crystal & symmetry & case & theory & remark & result & experimental value \\
\hline
ZrNi$_6$Si$_6$ & P6/mmm & - & MACE-MPA-0 (machine-learned potential) & without LO-TO splitting & highest-frequency Γ mode without LO–TO splitting 441 cm⁻¹ & - \\
HfZr3Se8 & C2/m & - & DFT (PBE) & - & mean density of states in a window of roughly ±0.4 eV centred on E$_F$ 0.336 states/eV per atom & - \\
FePtPdNi & Pmmm & (100)-plane biaxial strain: -2.4% & PET-OMat-S (machine-learned potential) & - & E$_{strain}$ 6.217 meV atom⁻¹; mean in-plane normal stress in the tension-positive convention -2.730 GPa & - \\
Na2Be3S4 & P-6m2 & +1.2% biaxial strain in the (0001) plane & DFT (PBE) & - & V/N 21 A^3/atom & - \\
In$_2$ClI & Amm2 & (001)-plane biaxial strain: +1.2% & rVV10 & - & average electron effective mass 0.27 m_0 & - \\
PtNiGeSi & Pm & +0.75% [010] uniaxial strain & DFT (PBE) & - & mean density of states in a window of roughly ±0.2 eV centred on E$_F$ 0.325 states/eV per atom; E$_{strain}$ 0.170 meV atom⁻¹; σ$_{uniaxial}$ (tensile > 0) 0.670 GPa & - \\
In$_5$N$_2$P$_3$ & Cm & -3% equibiaxial strain in (11$\bar{2}$0), other strain components zero & DFT (PBEsol) & - & computed band gap 0.0 eV & - \\
bismuth telluride (Bi$_2$Te$_3$) & R$\bar{3}$m & (0001)-plane biaxial strain: +2% & PBE+D3(BJ) & - & a-axis length 4.466 Å; lattice parameter c 29.53 Å; ρ 7.822 g/cm^3; average nearest-neighbor distance 3.117 Å; shortest Te nearest-neighbour distance 3.084 Å; longest center-to-vertex distance in the Te coordination polyhedron 3.252 Å & unstrained Bi2Te3 (hexagonal, R-3m): density = 7.859 g/cm³ (298 K); unstrained Bi2Te3 (tellurobismuthite, R-3m): a = 4.38, c = 30.6 Å (natural mineral, trace Se, X-ray powder diffraction) \\